Computed values

* CrS2 in Fd-3m: r2SCAN + spin-orbit coupling orbital moments (spins along a, Cr) -0.027 μB
* Ta4GeC2Sb in P-6m2, no. 187: r²SCAN reflectance (450 nm) 50 %, reflectance (550 nm) 53 %, reflectance (633 nm) 57 %, reflectance (650 nm) 58 %
* NaBa3AuO6 in R-3c, no. 167: r²SCAN gap slope with pressure 12.6 meV/GPa, computed gap slope with log volume -1.14 eV, computed least direct gap slope with log volume -1.14 eV, hydrostatic bulk modulus 90.6 GPa
* Ag3Au12Sn in P4/mmm, no. 123: r²SCAN plasma frequency 6.58 eV, rms Fermi velocity 9.68 ×10⁵ m/s, resistivity times mean free path 11.6 ×10⁻¹⁶ Ω m², lowest plasma frequency 6.40 eV, highest plasma frequency 6.66 eV, resistivity times mean free path along best axis 11.4 ×10⁻¹⁶ Ω m²
* Ni6Zn5Si in Immm, no. 71: r²SCAN mean Bader charge (Ni) -0.27 e, mean Bader charge (Zn) 0.26 e, mean Bader charge (Si) 0.37 e
* Ca3Co4Ga2 in C2/m, no. 12: r²SCAN resistivity times mean free path along worst axis 79.2 ×10⁻¹⁶ Ω m², spin polarisation of current 84 %
* UCu2P2 in P-3m1: r²SCAN mean Bader charge (U) 1.69 e, mean Bader charge (Cu) 0.26 e, mean Bader charge (P) -1.11 e
* AuSnSe4 in C2/m: r2SCAN+rVV10 band centre from the Fermi level (filled shells, Se 4p) -3.32 eV
* ScNi2B in P6222: r²SCAN (remark: metallic, and in good metals electrons carry most of the heat) bulk over shear modulus 2.67, longitudinal sound speed 6.51 km/s, transverse sound speed 3.25 km/s, mean sound speed 3.65 km/s, Debye temperature 474 K, minimum lattice thermal conductivity 1.4 W/(m K)
* Y2ZrZn6 in P6/mmm, no. 191: r²SCAN (remark: metallic, and in good metals electrons carry most of the heat) bulk over shear modulus 1.53, longitudinal sound speed 4.96 km/s, transverse sound speed 2.93 km/s, mean sound speed 3.25 km/s, Debye temperature 363 K, minimum lattice thermal conductivity 0.85 W/(m K)
* Cu6AlGe in Pmm2: r²SCAN nearest neighbours (Cu–Al) 2.56 Å, nearest neighbours (Cu–Cu) 2.56 Å, nearest neighbours (Cu–Ge) 2.57 Å
* MnCoPdAl in F-43m, no. 216: r²SCAN formation energy -0.54 eV/atom
* KSnS3 in P-1, no. 2: r2SCAN+rVV10 band centre from the valence band top (filled shells, S 3p) -2.31 eV
* La3As2O7Cl in P4_2/mnm, no. 136: r²SCAN mean Bader basin volume (La) 18.6 Å³, mean Bader basin volume (As) 20.0 Å³, mean Bader basin volume (O) 14.2 Å³, mean Bader basin volume (Cl) 31.1 Å³
* La3As2P in Immm, no. 71: HSE06 computed band gap 0.00 eV
* VMo4Ir5 in P4/mmm, no. 123: r²SCAN absorption of a small sphere in water (400 to 700 nm) 7.7 μm²/μm³, absorption of a small sphere in water (700 to 1350 nm) 3.6 μm²/μm³
* C24H20Br2N2O4 in P-1: r2SCAN+rVV10 shifted to the HSE06 gap refractive index at 589 nm (at 32° from c) 1.69, refractive index at 589 nm (at 37° from b) 1.78, refractive index at 589 nm (at 46° from a) 1.95
* Ba2NpRuO6 in Fm-3m, no. 225: r2SCAN+U electrons per atom (filled shells, Ru 4d) 5.9, band centre from the Fermi level (filled shells, Ru 4d) -3.81 eV, electrons per atom (filled shells, O 2p) 4.9, band centre from the Fermi level (filled shells, O 2p) -4.24 eV
* Y2CoIr in Fm-3m, no. 225: r²SCAN states at Fermi level with spin-orbit coupling 0.35 per eV per atom, cohesive energy with spin-orbit coupling 5.33 eV/atom
* CaYCu2Ge2 in P-3m1, no. 164: r²SCAN field gradient Vzz (Ca) -0.76 ×10²¹ V/m², field gradient's asymmetry (Ca) 0.00, quadrupole coupling size (Ca) 0.753 MHz, highest NQR line (Ca) 0.161 MHz, field gradient Vzz (Y) -0.22 ×10²¹ V/m², field gradient's asymmetry (Y) 0.00
* C14H14F3NO2 in P-1, no. 2: r2SCAN+rVV10 electron mass (at 8° from b) 5.0 m_e, electron mass (at 8° from the normal to the bc plane) 7.1 m_e, electron mass (at 5° from c) 24 m_e
* Na2In2SnSe6 in C2/m, no. 12: r2SCAN+rVV10 mean Bader charge (Na) 0.86 e, mean Bader charge (In) 1.26 e, mean Bader charge (Sn) 1.42 e, mean Bader charge (Se) -0.94 e
* BaFe(PO4)2 in C2/m, no. 12: r2SCAN+U elastic constant (C46) 3.7 GPa
* TiGeTe6 in C2/m, no. 12: r2SCAN+rVV10 elastic constant (C46) -3.4 GPa
* Cs2LiAs in Cmcm, no. 63: HSE06 computed least direct gap 1.54 eV, computed band gap with spin-orbit coupling 1.54 eV
* Pd15Cu4Ag in P4/mmm, no. 123: r²SCAN electrons per atom (filled shells, Pd 4d) 9.3, band centre from the Fermi level (filled shells, Pd 4d) -2.59 eV, electrons per atom (filled shells, Cu 3d) 9.8, band centre from the Fermi level (filled shells, Cu 3d) -2.03 eV, electrons per atom (filled shells, Ag 4d) 9.8, band centre from the Fermi level (filled shells, Ag 4d) -4.33 eV
* RbNaCdCl4 in P2_1/m, no. 11: r2SCAN+rVV10 shifted to the HSE06 gap refractive index at 589 nm (along b) 1.65, refractive index at 589 nm (at 25° from c) 1.67, refractive index at 589 nm (at 41° from a) 1.68
* LaNiPdAl in P-3m1, no. 164: r²SCAN colour CIELAB (L*) 77, colour CIELAB (a*) -1, colour CIELAB (b*) 7, colour CIELAB (C*) 7
* ordered MgTe0.75Se0.25 in R3m, no. 160: r2SCAN+rVV10 hole mass (in the ab plane) 0.91 m_e, hole mass (along c) 30 m_e
* FePtGaO6 in P-31c, no. 163: r2SCAN+U elastic constant (C11) 338 GPa, elastic constant (C12) 147 GPa, elastic constant (C13) 129 GPa, elastic constant (C33) 216 GPa, elastic constant (C44) 83.9 GPa, elastic constant (C15) -14.7 GPa
* Mg4PdSn in C2/c, no. 15: r²SCAN electrons per atom (filled shells, Pd 4d) 9.7, band centre from the Fermi level (filled shells, Pd 4d) -3.44 eV, electrons per atom (filled shells, Sn 5s) 1.8, band centre from the Fermi level (filled shells, Sn 5s) -7.45 eV, electrons per atom (filled shells, Sn 5p) 4.2, band centre from the Fermi level (filled shells, Sn 5p) -2.56 eV
* RbNaAuAs in P2_1/m, no. 11: r2SCAN+rVV10 computed least direct gap 1.07 eV, computed band gap with spin-orbit coupling 0.60 eV